Calculated properties

Experiment gives Si (Fd-3m) a defect level below the conduction band of 0.62 eV (for Ir, donor, substitutional, DLTS). According to hybrid DFT (HSE06), Ir on Si's site in diamond cubic Si (Fd-3m) (net spin 0 μB at charge +1 and 1 μB at charge 0) has a (0/1+) defect level above the top of the valence band of 0.60 eV and a (0/1+) defect level below the bottom of the conduction band of 0.54 eV. At the RPBE//r2SCAN+rVV10 level, the etch step (*Sb)2(*SbH)GaCl → the surface without it + GaCl(g) (GaCl leaving; once the site has reacted with 1 HCl) on clean GaSb(110) slab (1.58 nm^2 surface supercell) (remark: not checked against measurements; it's only for a move to another site; the saddle may be that of another motion) shows a ΔE‡ of 1.47 eV, a barrier for the reverse step, starting from the adsorbed products of 0.93 eV and an overall barrier including desorption (largest rise from any state to a later one) of 1.47 eV. At the DFT (r2SCAN) level, Mg on Si's site next to a vacancy of O in α-quartz SiO2 (P3221) (net spin 0 μB at charge 0 and 1 μB at charge -1, in a metastable form at charge -1) (remark: such values missed their lab check) shows a ΔE_rel at q = 0, initial geometry q = -1 of 2.81 eV. According to HSE06 on r2SCAN geometries, an O atom (bonded to 3 Ga and 1 Zn; 3.72 Å from the defect) at an O vacancy holding two H (charge +2; as one H on metal and a hydroxyl; the missing O was bonded to 2 Ga and 1 Zn; nearest metals Ga at 1.7 Å, Ga at 1.9 Å, Zn at 2.3 Å, Zn at 2.7 Å and Ga at 3.4 Å) in a-GaZnO (Ga:Zn = 1:1) (remark: such values missed their lab check; a learned potential made the glass) has a ¹⁷O quadrupolar coupling constant C_Q of 4.05 MHz. At the r2SCAN+rVV10 level, the reaction GeCl3* → GeCl2* + Cl* (decomposition of an adsorbed fragment; the group's Cl moves to a surface Ge atom that is two bonds from its site, and its Ge atom bonds to a surface Ge atom that is two bonds from its site) at the two atoms of one dimer (Ge-GeCl3 and Ge-Cl) on otherwise adsorbate-free Si(001)-(2×1) capped by one monolayer of Ge (periodic surface cell, 2.36 nm²) (remark: a state with two lone dangling bonds may have a lower, spin-polarized form) shows a ΔZPE of reaction of 0.01 eV. At the r2SCAN ΔSCF on r2SCAN+rVV10 geometries level, a C atom (in a molecule with no bond to the surface; bonded to 2 C and S) of intact adsorbed PhSH on Ru(0001), with a full layer of H in fcc hollows (coverage 0.99 per nm²) (remark: not checked against measurements) shows an initial-state part of the C 1s shift (relative to C bonded to 2 C and S in gaseous PhSH, after adding the adsorbate-free surface's work function) of 0.64 eV. At the PBEsol ΔSCF on r2SCAN geometries level, a Ti atom (bonded to 5 N at 2.02 to 2.14 Å and 1 H at 2.08 Å; bonded to the added H; in the electrode's outer plane) at H on O's site (2.0 Å into the amorphous SiO2 from the electrode's outer plane) in a stack of TiN(001)/a-SiO2/TiN(001) (+1.7 O/nm²) (remark: atoms' shifts narrowly missed their lab check; one small model of the interface) shows a Ti 2p3/2 CEBE (zero at EF, scale calibrated to one measured line) of 455.61 eV, a Ti 2p core-level shift relative to the mean binding energy inside the defect-free electrode of 0.07 eV, a Ti 2p core-level shift in the initial-state approximation, relative to the average for atoms inside the electrode in the absence of the defect of 0.07 eV and a core-hole relaxation part of the Ti 2p chemical shift with respect to the average line inside the electrode in the pristine structure of 0.00 eV. According to binary-encounter-Bethe (BEB) theory on G0W0 levels//ωB97X-D3(BJ), gaseous Sn(NH2)3 (name: triamidotin) (remark: not checked against measurements) has a kiz (Maxwellian, Te = 2 eV) of 6.7e-16 m³/s, a kiz (Maxwellian, Te = 3 eV) of 4.2e-15 m³/s, a kiz (Maxwellian, Te = 5 eV) of 2.3e-14 m³/s and a kiz (Maxwellian, Te = 10 eV) of 1e-13 m³/s. According to hybrid DFT (HSE06), Cl at an interstitial site in amorphous InGaZnO4 formed by cooling at 270 K/ps (site where it relaxes to a chloride ion at charge -1, Cl bonded to Zn (2.38 Å), Zn (2.40 Å), In (2.75 Å), EF at the conduction band bottom, against ½Cl2) (remark: a learned potential made the glass; not checked against measurements; one site in one model) has a formation energy in charge state -1 of -0.94 eV. According to r2SCAN-D4/SMD//B3LYP-D4, the HF-assisted oxidation by H2O2 in water of the Ge-Si bond in a GeH(SiH3)2-SiH3 cluster representing SiGe (extra explicit H2O: 3, etchant: 1 M and preassociated, oxidation: multistep) (remark: this method missed its lab check) has a ΔG of the reactant complex vs. separated reactants (25 °C) of 26.0 kJ mol⁻¹, a free energy ΔG_int at 25 °C of the reaction intermediate prior to bond scission relative to the free reactants of 100.1 kJ mol⁻¹, a Gibbs energy of the second transition state relative to the separated reactants (Ge-O forms, Ge-Si breaks, O-O breaks and 2 H transfers, 25 °C) of 85.3 kJ/mol and a relative Gibbs energy of the post-reaction complex (25 °C, separated reactants as zero) of -384.8 kJ mol⁻¹. At the LDA on r2SCAN+rVV10 geometries level, the short-circuited W(110)/Pca2_1-Hf0.5Zr0.5O2(001)/W(110) heterostructure (8 cation planes thick, ordered alloy, bcc W strained to fit the film, abrupt single-domain model, polarization counted from cubic fluorite, with Al in place of all the outermost cations and 1/2 O removed for each outermost cation at its top interface) (remark: not checked against measurements; such voltages were far off in lab checks, mostly with the wrong sign) shows a Vbi at D = 0 (top electron barrier minus bottom) of 0.24 V. According to HSE06 on r2SCAN geometries, an O atom (bonded to 3 In and 1 Zn; 3.38 Å from the defect) at an O vacancy (charge 0; the missing O was bonded to 2 In and 2 Zn; nearest metals Zn at 1.6 Å, Zn at 1.8 Å, In at 1.8 Å, In at 2.5 Å and Zn at 3.7 Å) in amorphous In-Ga-Zn oxide (In:Ga:Zn = 3:1:1) (remark: such values missed their lab check; a learned potential made the glass) has a ¹⁷O quadrupolar coupling constant C_Q of -1.33 MHz. According to RPBE on rescaled r2SCAN geometries, the Ta-N pair (Ta on Mo's site and interstitial N) in Mo (Im-3m) (108-site cell, d_pair = 2.19 Å, 4 host neighbors in common, CN(N–Mo) = 5) (remark: not checked against measurements) has a binding energy of the complex (positive if association is favoured) of 0.233 eV. According to r2SCAN ΔSCF on r2SCAN+rVV10 geometries, a C atom (in CH4GaO; bonded to 3 H and Ga) of the adsorbed product of the step O-GaMe2* + H2O → O-GaMe(OH)* + CH4 (earlier: GaMe3 binds at O-H and loses Me as CH4) on hydroxyl-terminated beta-Ga2O3 (010) surface carrying 5.8 OH/nm² at terminal sites and 5.8 OH/nm² at bridging sites (at a coverage of 0.73/nm²) (remark: its lab check passed, but had no case like this; the product may have lower forms) has an EB(C 1s) (adsorbate-free surface E_vac = 0, calibrated to one experimental line) of 289.44 eV. According to PBEsol on HSE06 geometries, Ti on Hf's site next to Zr on Hf's site in HfO2 (Pca21) (charge -2, spin 1, about C1 symmetry, nucleus: Ti with 7 O at 2.15 to 2.40 Å, part of the defect and with the most spin) (remark: transition-metal guests' couplings missed their lab check; the electron may be partly the host's own; the orbital term is left out, and may be large) has a dipolar hyperfine constant T for ⁴⁷Ti (A∥ = a_iso + 2T) of -1.85 MHz. According to r2SCAN+rVV10, HfCp(NMe2)3 adsorbed on bare hexagonal La2O3(0001) (undissociated, 0.83 molecules/nm²) has a Q_Bader(adsorbate), net of -0.10 e and a vacuum level shift ΔE_vac due to adsorption of -0.09 eV. According to PBEsol on HSE06 geometries, Ge on C's site next to a vacancy of C in C (Fd-3m) (charge 0, spin 1, about D3d symmetry, nucleus: Ge with 6 C at 2.02 to 2.03 Å, part of the defect, 2.02 Å from the atom with the most spin) (remark: the isotropic part lacks core polarization) has an isotropic component of the germanium-73 hyperfine tensor of 26.6 MHz and a ⁷³Ge axial hyperfine parameter b (defined by A∥ = a + 2b) of -0.57 MHz. At the r2SCAN ΔSCF on r2SCAN+rVV10 geometries level, an N atom (bonded to 2 C and Hf; one of 3 alike) of intact adsorbed Hf(NMe2)4 on AlN(10-10), with one F on each top Al and one H on each top N (at a coverage of 1.08/nm²) (remark: its lab check passed, but had no case like this) shows an EB(N 1s) (adsorbate-free surface E_vac = 0, calibrated to one experimental line) of 403.59 eV, a N 1s chemical shift referenced to the substrate's own N 1s line of 0.14 eV, a N 1s CLS in the initial-state approximation, relative to the substrate peak of -0.46 eV and a N 1s final-state shift vs. the substrate line of 0.60 eV. According to hybrid DFT (HSE06), P on Ga's site in GaAl7N8 (Cm) (an ordered alloy) has a d_min(P–N), q = -2 of 1.82 Å and a phosphorus displacement from the lattice site in the -2 charge state of 0.58 Å. At the r2SCAN+rVV10 level, a regular Si-O bond near the interface of SiO2-covered Si0.75Ge0.25(001) strained to the Si lattice constant (0.8 Å into the amorphous SiO2 from interface 1, total charge 0, reaction: Si-O + H2O → Si-OH + H-O) (remark: one path at one site in one model; the bonds that change differ from those named; not checked against measurements) shows a barrier for the forward reaction of 2.08 eV, a backward barrier of 0.53 eV and a reaction energy (negative = exothermic) of 1.55 eV. At the harmonic transition-state theory on RPBE//rev-vdW-DF2 level, the reaction Cu(P(CH3)3)(acac)* → Cu(P(CH3)3)* + acac* on Al-terminated θ-CuAl2(001) precovered with 1.6 acac per nm² (1.83 nm² cell, acac: acetylacetonate) (remark: the surface itself rearranges; an adsorbed state may be short-lived; it may split as it lands; the layer rearranges into a higher form than its reference, and a lower one may exist; only an estimate, as no saddle converged; may be too fast, as any rise to the separated fragments isn't counted) shows a log10 kf(200 °C) in s⁻¹ of 8.7, a log10 kf(300 °C) in s⁻¹ of 9.4 and a log10 kf(400 °C) in s⁻¹ of 9.8. According to r2SCAN+rVV10, scandium-doped Hf0.5Zr0.5O2 in the polar Pca2_1 phase, Sc on 12.5% of cation sites with compensating V_O on 3.12% of O sites (coherent with the (001) plane of the polar phase at -2% biaxial strain, in its own most stable orientation, one SQS supercell (Hf14Zr14Sc4O62)) has an average volume per cation of 33.19 Å3 and a mean of the two in-plane normal stresses (positive in tension) of -2.8 GPa. At the optB86b-vdW on r2SCAN geometries level, dissolved Ir in Nb (Im-3m) (remark: the same calculation in r2SCAN missed its lab check) shows an equilibrium activation enthalpy of interstitial diffusion, with its most stable site as the zero of energy of 4.01 eV. According to DFT (r2SCAN), amorphous TiB2 with one added Y atom (optimized from starting points in the largest free-volume pockets, avg. over sites) (remark: a learned potential made the glass) has a Bader effective charge of Y at its stable site, positive for electron loss of 1.57 e, a V_Bader(Y) at the energy minimum of 13.4 Å3, an atomic magnetic moment of Y at a local energy minimum of 0 Bohr magnetons and a nearest-neighbor distance of Y in the relaxed structure of 2.44 Å.